{"formula": "C5H4O4", "sg": "Cmcm", "xc": "r2SCAN+rVV10 and r2SCAN", "electron–LO-phonon coupling constant α_e": 4.35, "binding energy of the electron polaron [meV]": 148, "m*_pol (electron) [mₑ]": 10, "dimensionless Fröhlich hole–phonon coupling constant": 4.31, "binding energy of the hole polaron [meV]": 140, "polaronic hole mass [mₑ]": 11}
{"formula": "U(PO4)Cl", "sg": "Cmcm", "xc": "r2SCAN+U", "RMS atomic displacement (U, a axis, 298 K) [Å]": 0.076, "rms displacement of U along the b axis at 298 K [Å]": 0.072, "rms thermal displacement of U atoms parallel to c at 298 K [Å]": 0.069, "RMS atomic displacement (P, a axis, 298 K) [Å]": 0.081, "rms displacement of P along the b axis at 298 K [Å]": 0.067, "rms thermal displacement of P atoms parallel to c at 298 K [Å]": 0.076}
{"formula": "CaU(PO4)2", "sg": "Pnma", "xc": "HSE06", "electronic part of the relative permittivity (ε_el)": 3.18, "index of refraction": 1.78, "birefringence δ": 0.106, "below-bandgap Fresnel reflectance": 0.079, "electronic contribution to the polarizability [Å³ per formula unit]": 15.0}
{"formula": "alpha-Bi₂O₂(SeO₃)", "case": "electron carriers", "xc": "HSE06 with spin–orbit coupling", "Seebeck coefficient S at T = 300 K and doping concentration 1e+18 cm⁻³ [uV/K]": -553, "Seebeck coefficient S at T = 300 K and doping concentration 1e+19 cm⁻³ [uV/K]": -356, "Seebeck coefficient S at T = 300 K and doping concentration 1e+20 cm⁻³ [uV/K]": -171, "Seebeck coefficient S at T = 300 K and doping concentration 1e+21 cm⁻³ [uV/K]": -40}
{"formula": "CuCr₃O₈", "sg": "C2/m", "xc": "r2SCAN+U", "average self-force constant of Cu [N/m]": 97, "average self-force constant of Cr [N/m]": 679, "average self-force constant of O [N/m]": 247}
{"formula": "Cd5OS4", "sg": "I-4m2", "xc": "r2SCAN with spin–orbit coupling", "remark": "The undoped crystal's own electrons and holes change the coefficient by 10 μV/K or more up to 10¹⁸ per cm³ at 900 K, and the second set's often at heavier doping and lower temperature too. Those values hang on the gap, and on giving electrons and holes the same relaxation time. r2SCAN usually makes a gap too narrow. HSE06 gives these bands a gap of 1.72 eV", "thermopower of the undoped material at 900 K assuming DOS-proportional scattering [uV/K]": -595}
{"formula": "AgMg2InTe4", "sg": "I-42m", "xc": "r2SCAN+rVV10", "root-mean-square displacement of Ag along one axis at 0 K [Å]": 0.054, "root-mean-square displacement of Mg along one axis at 0 K [Å]": 0.064, "root-mean-square displacement of In along one axis at 0 K [Å]": 0.044, "root-mean-square displacement of Te along one axis at 0 K [Å]": 0.044}
{"formula": "SiSe", "sg": "Cmc2₁", "case": "at 300 K", "xc": "r2SCAN+rVV10", "50% quantile of the κ_L-weighted phonon frequency distribution for a 100 nm grain size [cm⁻¹]": 97, "90% quantile of the κ_L-weighted phonon frequency distribution for a 100 nm grain size [cm⁻¹]": 277}
{"formula": "triclinic RhBi₂", "xc": "HSE06 with spin–orbit coupling", "thermoelectric power of the undoped crystal at 300 K [uV/K]": 6, "thermoelectric power of the undoped crystal at 600 K [uV/K]": 8, "thermoelectric power of the undoped crystal at 900 K [uV/K]": 7}
{"formula": "Zn₃In₂S₆", "sg": "P3m1", "xc": "r2SCAN+rVV10", "remark": "has imaginary modes", "wavenumber of the most imaginary phonon mode [cm⁻¹]": -16, "maximum phonon wavenumber [cm⁻¹]": 404, "highest longitudinal-optic mode frequency at the Brillouin zone centre [cm⁻¹]": 404}
{"formula": "Tb2O3", "sg": "Ia-3", "case": "at 600 K", "xc": "r²SCAN", "50% thermal conductivity accumulation frequency [cm⁻¹]": 47, "90% thermal conductivity accumulation frequency [cm⁻¹]": 113}
{"formula": "HfTi2Pt4Sb4", "sg": "I-42m", "xc": "r²SCAN", "maximum longitudinal piezoelectric modulus e [C/m2]": 0.21, "maximum d_33 over all directions [pC/N]": 1.7, "maximum shear piezoelectric coefficient d [pC/N]": 3.4, "magnitude of the hydrostatic piezoelectric strain constant [pC/N]": 0.0, "maximum longitudinal g coefficient [mV m/N]": 9.5, "(k_t²)_max [%]": 0.1}
{"formula": "Cs(NH₃)NH₂", "sg": "Pnma", "xc": "r²SCAN", "ε(0)": 7.1}
{"formula": "AgCd₂GaS₄", "sg": "Pmn2₁", "xc": "r²SCAN", "frequency of the most intense IR-active phonon [cm⁻¹]": 263, "maximum IR mode intensity [km/mol]": 310, "total integrated IR intensity [km/mol]": 2179, "wavenumber of the highest-lying longitudinal polar phonon [cm⁻¹]": 367}
{"formula": "MgGaAlTeSe₃", "sg": "P1", "case": "electron carriers", "xc": "HSE06 with spin–orbit coupling", "Seebeck coefficient S at T = 600 K and doping concentration 1e+18 cm⁻³ [uV/K]": -451, "Seebeck coefficient S at T = 600 K and doping concentration 1e+19 cm⁻³ [uV/K]": -267, "Seebeck coefficient S at T = 600 K and doping concentration 1e+20 cm⁻³ [uV/K]": -139, "Seebeck coefficient S at T = 600 K and doping concentration 1e+21 cm⁻³ [uV/K]": -60}
{"formula": "defect chalcopyrite ZnGa₂Se₄", "case": "electron carriers", "xc": "HSE06 with spin–orbit coupling", "maximum PF/τ at 300 K [×10¹⁰ W/(m K² s)]": 2.0, "maximum PF/τ at 600 K [×10¹⁰ W/(m K² s)]": 8.0, "maximum PF/τ at 900 K [×10¹⁰ W/(m K² s)]": 18}
{"formula": "wurtzite-stannite Cu2HgGeS4", "sg": "Pmn21", "xc": "r²SCAN", "average total dielectric constant (electronic + ionic)": 14.1, "mean polar phonon frequency [meV]": 22, "⟨ħω_ph⟩ [meV]": 24}
{"formula": "BaIn₄F₁₂", "sg": "Im3̄m", "xc": "r²SCAN", "remark": "has imaginary modes; without LO-TO splitting", "highest-frequency Γ mode without LO–TO splitting [cm⁻¹]": 414}
{"formula": "LaPd₂Al₂", "sg": "P4/nmm", "xc": "r²SCAN", "phonon energy at which the cumulative resistivity at 77 K reaches 50% of its total [meV]": 7.9}
{"formula": "LiNbO3-type ZnSnO₃", "case": "at 300 K", "xc": "r²SCAN", "heat-carrier mean free path (median) [nm]": 57, "median group velocity of heat-carrying phonons [km s⁻¹]": 3.3, "median phonon scattering time for heat-carrying modes [ps]": 16}
{"formula": "Ba2GaAsO", "sg": "P21/m", "xc": "r2SCAN+rVV10", "root-mean-square displacement of Ba along one axis at 0 K [Å]": 0.041, "root-mean-square displacement of Ga along one axis at 0 K [Å]": 0.046, "root-mean-square displacement of As along one axis at 0 K [Å]": 0.047, "root-mean-square displacement of O along one axis at 0 K [Å]": 0.065}
{"formula": "Y₃ScO₆", "sg": "Ia3̄", "xc": "r²SCAN", "maximum phonon wavenumber [cm⁻¹]": 634, "highest longitudinal-optic mode frequency at the Brillouin zone centre [cm⁻¹]": 634, "first moment of the normalized phonon density of states [cm⁻¹]": 331, "Debye temp. (from avg. phonon frequency) [K]": 636, "largest gap in the phonon spectrum [cm⁻¹]": 25, "energy of zero-point lattice vibrations [meV atom⁻¹]": 61.6}
{"formula": "melilite-type K₂CoV₂O₇", "xc": "r2SCAN+U", "constant-volume specific heat capacity at 298 K [J g⁻¹ K⁻¹]": 0.652}
{"formula": "ZrTi2O6", "sg": "Cm", "case": "electrons", "xc": "HSE06 with spin–orbit coupling", "maximum PF/τ at 300 K [×10¹⁰ W/(m K² s)]": 9.5, "maximum PF/τ at 600 K [×10¹⁰ W/(m K² s)]": 20, "maximum PF/τ at 900 K [×10¹⁰ W/(m K² s)]": 24}